{"compound": "Bi2Se", "space_group": "P-3m1, #164", "system": "+1% biaxial strain in the (10-10) plane", "method": "revPBE", "remark": "doubtful", "density of electronic states g(E) within roughly 0.4 eV on either side of the Fermi level [states/eV per atom]": 0.467}
{"compound": "Fe3Ga3N4Cl4", "space_group": "Imm2, #44", "system": "+0.8% biaxial strain in the (001) plane", "method": "DFT (PBEsol)", "calculated bandgap energy [eV]": 0.00}
{"compound": "Zr6TiTe2", "space_group": "P-62m, #189", "method": "AM05", "density of electronic states g(E) within roughly 0.2 eV on either side of the Fermi level [states/eV per atom]": 0.805}
{"compound": "Na4Au2CS", "space_group": "Amm2, #38", "method": "DFT (PBEsol)", "remark": "doubtful", "density of electronic states g(E) within roughly 0.2 eV on either side of the Fermi level [states/eV per atom]": 0.043}
{"compound": "O3-NaCrO2", "space_group": "R-3m", "system": "-2% uniaxial strain along [1-100]", "method": "MACE-MPA-0+D3(BJ) (machine-learned potential)", "remark": "not the ground state", "strain energy [meV/atom]": 3.180, "uniaxial stress (tension positive) [GPa]": -4.800}
{"compound": "Gd2FeSbO7", "space_group": "Imma", "method": "PBE+U", "maximum atom-resolved spin moment [Bohr magnetons]": 6.840}
{"compound": "Zn5Se2Te3", "space_group": "R3m", "system": "-3.6% biaxial strain in the (0001) plane, other dimensions held", "method": "MACE-MPA-0 (machine-learned potential)", "strain energy [meV/atom]": 27.40, "half-trace of the in-plane stress tensor (compression negative) [GPa]": -4.776}
{"compound": "Pt2Pd2GeSi", "space_group": "Pmmm, #47", "method": "DFT (LDA)", "density of electronic states g(E) within roughly 0.2 eV on either side of the Fermi level [states/eV per atom]": 0.305}
{"compound": "ordered Ga0.5Al0.5Bi", "space_group": "P3m1, #156", "system": "+3% biaxial strain in the (0001) plane", "method": "DFT (r2SCAN)", "calculated bandgap energy [eV]": 0.00}
{"compound": "BaSrHfRuO6", "space_group": "F-43m", "method": "DFT (PBE)", "ΔE_f [eV atom⁻¹]": -2.60}
{"compound": "NiV2O6", "system": "freestanding sheet, +1% biaxial strain in its plane", "method": "PBEsol+U", "conduction band minimum below the vacuum level [eV]": 4.45}
{"compound": "Pb2SbNbO6", "space_group": "Amm2, #38", "method": "DFT (PBEsol)", "volume per atom [Å^3/atom]": 15.5}